Simulation summary

| crystal | symmetry | system | experiment | theory | remark | result |
|---|---|---|---|---|---|---|
| tetragonal LaRu2AlInB | P4mm, #99 | - | - | OFR2 | - | atomic volume 17.5 A^3/atom |
| (001) tetragonal NbNi2 surface | I4/mmm, #139 | thickness t = 7.8 Å | - | MS1 | - | work function Φ 5.04 eV |
| tetragonal Hf4Ta3NbN4 | I4mm, #107 | - | - | GGA-PBEsol | - | incompressibility 235 GPa |
| tetragonal ZnAl | P4/nmm, #129 | neutral interstitial oxygen atom, 32-atom supercell | - | r²SCAN | - | maximum displacement of a host atom from its unrelaxed position 0.137 angstrom |
| trigonal Rb3HCl2 | P-3m1, #164 | - | - | r²SCAN | - | calculated band gap 3.76 eV |
| Sc2HfGe2 | P4/mbm | (100) surface, 3.6 Å film | - | HSEsol | - | calculated band gap 0.00 eV |
| (001) orthorhombic BaMgO2 surface | Pnma, #62 | thickness t = 6.0 Å | - | r²SCAN | - | ionisation energy 4.85 eV |
| tetragonal Mg14YSc | P4/mmm, #123 | neutral interstitial oxygen atom, supercell size: 64 atoms, reference: pure elements | - | HSE06 | doubtful: it includes the strain energy of another functional's geometry | formation energy E_f -4.40 eV |
| (110) orthorhombic SrScAgSSe2 surface | Cmcm, #63 | thickness t = 3.8 Å | - | HISS | - | electron affinity 3.11 eV |
| Tl2MnSiSe4 | I-42m | (100) surface, 7.9 Å film | - | vdW-DF-cx | not the ground state | maximum local spin moment 4.428 μB |
| Pt4GaSi | P4/mmm | Ge substituting for Ga, 1 in 4 | - | MS-PBEl | doubtful: it includes the strain energy of another functional's geometry | substitutional energy 0.34 eV |
| tetragonal Ni5GeSi | P4/mmm, #123 | tin on the germanium site, 1 in every 4 substituted | - | r²SCAN | - | cell parameter a 3.644 angstrom; cell parameter along the c axis 6.165 angstrom; mean distance between the dopant and its 12 nearest neighbours 2.591 angstrom; atomic volume change ΔΩ/Ω0 1.923 % |
| D022 VPd3 | I4/mmm | Sn substituting for Pd (site 2 of 2), 1 in 24 | - | r²SCAN | - | electronic density of states near the Fermi level (within about 0.4 eV) 0.767 states/eV per atom; spin polarization ratio near the Fermi energy 43.97 %; total magnetic moment per cell 11.99 μB; maximum local spin moment 1.625 μB |
| Ca2CoCuN2 | Pmmm | Ni substituting for Co, 1 in 4 | - | r²SCAN | - | total magnetic moment per cell 1 μB; maximum local spin moment 1.442 μB |
| (110) cubic MoCr surface | Pm-3m, #221 | thickness t = 6.3 Å | - | HSE12s | - | calculated band gap 0.00 eV |
| B1 GaN | - | zirconium on the gallium site, 1 in every 27 substituted | undoped GaN (wurtzite, P63mc): band gap 3.5 eV (300 K) | r²SCAN | - | calculated largest energy gap near the Fermi level 1.337 eV; calculated energy gap between occupied and unoccupied states 0.000 eV |
| La3Sb | Pm-3m | neutral Sb interstitial, 32-atom cell, Sb-rich | - | r²SCAN+SOC | doubtful: it includes the strain energy of another functional's geometry | formation energy E_f 0.61 eV |
| Mg3CdSn2O8 | Pm | - | - | r²SCAN+D3(BJ)-ATM | - | atomic volume 11.5 A^3/atom |
| CoNiCu3Al5 | P4mm | neutral Al-on-Co antisite, 40-atom cell | - | r²SCAN+rVV10 | - | electronic density of states near the Fermi level (within about 0.4 eV) 0.207 states/eV per atom; spin polarization ratio near the Fermi energy -5.86 %; total magnetic moment per cell 1.494 μB; maximum local spin moment 0.859 μB |
| perovskite CdSnO3 | - | - | - | MS0 | doubtful: it includes the strain energy of another functional's geometry | formation energy per atom -1.54 eV/atom |
| (101) tetragonal FeCo4 surface | I4/m, #87 | thickness t = 7.6 Å | - | GGA-PBEsol | - | electronic density of states near the Fermi level (within about 0.2 eV) 1.190 states/eV per atom; spin polarization ratio near the Fermi energy -67.44 %; maximum local spin moment 2.794 μB |
| (10-10) trigonal Sc2Zn2O5 surface | P-3m1, #164 | thickness t = 11.0 Å | - | r²SCAN | - | ionisation energy 5.91 eV |
| Ag2SnSb | P21/m | - | - | r²SCAN-L | - | electronic density of states near the Fermi level (within about 0.4 eV) 0.370 states/eV per atom |
| monoclinic HfCr3 | C2/m, #12 | scandium on the hafnium site (16-fold site), 1 in every 9 substituted | - | vdW-DF-C09 | - | electronic density of states near the Fermi level (within about 0.4 eV) 0.839 states/eV per atom |
| monoclinic YScSi3Ge3 | C2/m, #12 | - | - | WC | - | electronic density of states near the Fermi level (within about 0.4 eV) 0.360 states/eV per atom |
| orthorhombic HfPtGe | Pnma, #62 | neutral germanium antisite on the platinum site, 24-atom supercell | - | r²SCAN | - | average nearest-neighbor outward relaxation at the defect site 0.007 angstrom; maximum displacement of a host atom from its unrelaxed position 0.358 angstrom |
| (001) monoclinic VGe2O6 surface | C2/c, #15 | thickness t = 5.2 Å | - | LDA | - | maximum local spin moment 0.000 μB |
| In2Al2AsSb3 | P1 | neutral As interstitial, 32-atom cell | - | HSE06 | - | maximum displacement of a host atom from its unrelaxed position 1.278 angstrom |
| (100) orthorhombic La3Cu2Sn2 surface | Immm, #71 | thickness t = 8.8 Å | - | r²SCAN | - | electronic density of states near the Fermi level (within about 0.2 eV) 0.706 states/eV per atom; spin polarization ratio near the Fermi energy 34.88 %; maximum local spin moment 0.210 μB |
| trigonal Zr8Al2C3N3 | P-3m1, #164 | neutral aluminum-site vacancy, supercell size: 48 atoms, reference: pure elements | - | MACE-MPA-0 (machine-learned potential) | - | formation energy E_f 2.12 eV |
| (100) tetragonal ScRhPtSn surface | I-4m2, #119 | thickness t = 6.3 Å | - | r²SCAN | - | electronic density of states near the Fermi level (within about 0.2 eV) 0.606 states/eV per atom |
| monoclinic AgAu3Cu2Sn2 | Pm, #6 | neutral tin-site vacancy (8-fold site), 32-atom supercell | - | HSE06 | - | electronic density of states near the Fermi level (within about 0.4 eV) 0.281 states/eV per atom |